Computed values

C migration by the interstitial mechanism in rutile GeO2 [P42/mnm] (path: the lowest for long-range travel, charge +2) was studied in PBEsol (remark: not checked against measurements), where its migration barrier equals 3.06 eV, its migration volume (positive if pressure raises the barrier) equals 1.4 Å³, its slope of the migration barrier with tensile biaxial strain in the (001) plane equals 19 meV/%, its slope of the migration barrier with tensile strain under uniaxial stress along [100] (minimum over orientations) equals 5 meV/% and its slope of the migration barrier with tensile strain under uniaxial stress along [100] (maximum over orientations) equals 5 meV/%.
Within optB86b-vdW on r2SCAN geometries, magnesium diffusing by the vacancy mechanism in nickel monosilicide [Pnma] (Si sublattice, paired with V_Si, lattice parameters b < a < c) (remark: not checked against measurements; an upper bound; activation energies built on it missed their lab check) is found to have a migration barrier (along [010]) of 1.43 eV, a upper bound on the migration barrier (in all three dimensions) of 1.76 eV and a top of the highest hop in which the guest moves (above the lowest guest-vacancy pair) of 0.35 eV.
Within PBEsol, interstitial Li in Al3Li [Pm-3m] (remark: the same calculation in r2SCAN missed its lab check on diffusion in compounds) is found to have a migration barrier of 0.24 eV and an activation energy of diffusion, formation plus migration (stoichiometric crystal at 300 °C) of 2.19 eV.
Hydrogen hopping between interstitial positions in ferroelectric orthorhombic hafnium oxide (path: the lowest for long-range travel along one line, charge -1) was studied in HSE06 (remark: not checked against measurements), where its migration barrier equals 0.87 eV, its migration volume (positive if pressure raises the barrier) equals -1.9 Å³, its slope of the migration barrier with tensile biaxial strain in the (001) plane equals 116 meV/% and its slope of the migration barrier with tensile strain under uniaxial stress along [100] equals -5 meV/%.
Within HSE06, H migration by the interstitial mechanism in rutile SnO2 [P42/mnm] (path: the lowest for long-range travel along one line, charge +1) (remark: not checked against measurements) is found to have a migration barrier of 0.79 eV, a migration volume (positive if pressure raises the barrier) of -0.7 Å³, a slope of the migration barrier with tensile biaxial strain in the (001) plane of 6 meV/%, a slope of the migration barrier with tensile strain under uniaxial stress along [100] (minimum over orientations) of -20 meV/% and a slope of the migration barrier with tensile strain under uniaxial stress along [100] (maximum over orientations) of 23 meV/%.
Within PBEsol on r2SCAN geometries, titanium hopping between interstitial positions in dimolybdenum nitride [I4_1/amd] (remark: not checked against measurements; the host's order may not be its lowest; the perfect host can distort, which makes this less sure; a lower, rearranged form of the interstitial may be missing; a lower path may be missing) is found to have a migration barrier (along [100]) of 0.35 eV, a migration barrier (in all three dimensions) of 0.53 eV and a solution energy at the highest saddle (against bulk Ti) of 4.96 eV.
Within r2SCAN, cobalt diffusing by the vacancy mechanism in zirconium diboride [P6/mmm] (Zr-site substitutional–vacancy pair, vacancy also on the Zr site) (remark: not checked against measurements; an upper bound; a lower path may be missing; activation energies built on it missed their lab check) is found to have a migration barrier (within the (001) plane) of 4.38 eV and a top of the highest hop in which the guest moves (above the lowest guest-vacancy pair) of 1.32 eV.
diffusion of the Al self-interstitial in bulk θ-CuAl2 was studied in r2SCAN+rVV10 (remark: the same calculation in r2SCAN missed its lab check; the defect's lowest form includes an antisite, and might come apart), where its migration barrier equals 0.92 eV.
N migration by the vacancy mechanism in cubic Y2O3 [Ia-3] (path: the lowest for long-range travel, on O's site, paired with a vacancy of O, charge +1) was studied in PBEsol (remark: not checked against measurements), where its migration barrier equals 1.40 eV.
Fluorine hopping between interstitial positions in fcc copper (path: the lowest for long-range travel) was studied in PBEsol, where its migration barrier equals 0.20 eV.
Within r2SCAN, the Ti vacancy on Si-terminated C49 TiSi2(021) (ideal cut) (remark: this method missed its lab check on pure metals' adatoms; its lowest form is Si vacancy plus Ti vacancy plus Si adatom; a lower path may exist; another, rearranged cut of this plane is lower; this ideal face wouldn't be stable in equilibrium) is found to have a migration barrier (along [100]) of 2.59 eV, an activation energy of diffusion, formation plus migration (along [100], stoichiometric crystal at 300 °C) of 3.21 eV, a migration barrier counted from the lowest metastable state on its path (along [100]) of 1.93 eV, a saddle-point energy relative to the unreconstructed defect (along [100]) of 1.97 eV, a migration barrier (across [100]) of 3.17 eV and an activation energy of diffusion, formation plus migration (across [100], stoichiometric crystal at 300 °C) of 3.79 eV.
diffusion of the Ru self-interstitial in bulk RuAl was studied in PBEsol (remark: the same calculation in r2SCAN missed its lab check), where its migration barrier equals 0.07 eV.
diffusion of the Co vacancy along the coincidence interface of B20 CoSi(001) with two sheets of graphene (matched at 4:15 surface cells, rotated by 15°, graphene strained by 0.8% and -3%) was studied in r2SCAN+rVV10 (remark: the same calculation in r2SCAN missed its lab check; an idealized interface; the host has moments that may be an artifact; not relaxed in its magnetic state; the interface was relaxed in a higher electronic state), where its migration barrier (along [100]) equals 2.37 eV and its migration barrier (along [010]) equals 2.37 eV.
Ta_Al-V_Al pair in tantalum trialuminide [I4/mmm] (TiAl3 prototype, Pearson symbol tI8) was studied in RPBE (remark: the same calculation in r2SCAN missed its lab check on diffusion in compounds), where its migration barrier (in the basal plane) equals 1.37 eV, its activation energy of diffusion, formation plus migration (in the basal plane, stoichiometric crystal at 300 °C) equals 3.61 eV, its migration barrier counted from the lowest metastable state on its path (in the basal plane) equals 0.62 eV, its migration barrier (along c) equals 1.70 eV and its activation energy of diffusion, formation plus migration (along c, stoichiometric crystal at 300 °C) equals 3.95 eV.
Within r2SCAN, diffusion of the Ni self-interstitial along the metastable form of the coincidence interface of NiAl(110) with N-terminated wurtzite AlN(000-1) (domain-matched at 8:11 surface unit cells, 12.4° twist, AlN carrying strains of 3.7% and -2.7%) (remark: this method missed its lab check; an idealized interface; the defect's lowest form includes an antisite, and might come apart; the clean interface may be only metastable) is found to have a migration barrier (along [1-10]) of 0.84 eV.
Within PBEsol, palladium hopping between interstitial positions in zinc-blende Si0.5Ge0.5 [F-43m] (an ordered alloy, path: the lowest for long-range travel, charge 0) (remark: not checked against measurements) is found to have a migration barrier of 0.28 eV, a migration volume (positive if pressure raises the barrier) of -1.1 Å³, a slope of the migration barrier with tensile biaxial strain in the (001) plane (minimum over orientations) of 6 meV/%, a slope of the migration barrier with tensile biaxial strain in the (001) plane (maximum over orientations) of 10 meV/%, a slope of the migration barrier with tensile strain under uniaxial stress along [110] (minimum over orientations) of -7 meV/% and a slope of the migration barrier with tensile strain under uniaxial stress along [110] (maximum over orientations) of 16 meV/%.
Within RPBE, the Si adatom on HfSi(001) (FeB-type, Hf/Si-terminated) (without reconstruction, thermodynamically most stable termination) (remark: the same calculation in r2SCAN missed its lab check on pure metals' adatoms; this ideal face wouldn't be stable in equilibrium) is found to have a migration barrier (along [010]) of 1.16 eV.
Cu migration by the interstitial mechanism in NbN [P-6m2] was studied in optB86b-vdW on r2SCAN geometries (remark: not checked against measurements), where its migration barrier (within the (001) plane) equals 3.90 eV, its upper bound on the migration barrier (in all three dimensions) equals 4.37 eV and its solution energy at the highest saddle (against bulk Cu) equals 10.82 eV.
Within RPBE, the Zr atom adsorbed on Si-terminated C49-ZrSi2(021) (ideal truncation of the bulk crystal) (remark: the same calculation in r2SCAN missed its lab check on pure metals' adatoms; a lower path may exist; a lower form of the defect may exist; uses lower magnetic states in which it wasn't relaxed; another, rearranged cut of this plane is lower; this ideal face wouldn't be stable in equilibrium) is found to have a migration barrier (across [100]) of 1.63 eV and an activation energy of diffusion, formation plus migration (across [100], stoichiometric crystal at 300 °C) of 3.43 eV.
Within PBEsol, the Si vacancy on Ir/Si-terminated MnP-type IrSi(010) (ideal cut) (remark: the same calculation in r2SCAN missed its lab check on pure metals' adatoms; the perfect crystal would probably distort at 0 K; a lower path may exist; this ideal face wouldn't be stable in equilibrium; the crystal distorts easily, so it may depend on the cell) is found to have a migration barrier (along [100]) of 1.36 eV and a migration barrier (across [100]) of 1.36 eV.
Within RPBE, the Si adatom on Si/Ti-terminated Mn5Si3-type Ti5Si3(10-10) (ideal cut, lowest-energy termination) (remark: the same calculation in r2SCAN missed its lab check on pure metals' adatoms; a lower path may exist; a lower form of the defect may exist) is found to have a migration barrier (across [001]) of 0.84 eV and an activation energy of diffusion, formation plus migration (across [001], stoichiometric crystal at 300 °C) of 2.72 eV.
Hydrogen hopping between interstitial positions in wurtzite zinc oxide [P6_3mc] (path: the lowest for long-range travel, charge +1) was studied in PBEsol (remark: not checked against measurements), where its migration barrier equals 0.58 eV.
Diffusion of oxygen-site chlorine via oxygen vacancies in α-alumina (path: the lowest for long-range travel within one plane, charge +1) was studied in DD-r2SCAN (remark: not checked against measurements), where its migration barrier equals 5.22 eV.
diffusion of the Si self-interstitial along the coincidence interface of B20 CoSi(001) with Ru(0001) (matched at 5:15 surface cells, rotated by 11.6°, Ru strained by 2.5% and -1.4%) was studied in RPBE (remark: the same calculation in r2SCAN missed its lab check; an idealized interface; not relaxed in its magnetic state; the interface was relaxed in a higher electronic state), where its migration barrier (along [100]) equals 1.66 eV and its migration barrier (along [010]) equals 1.66 eV.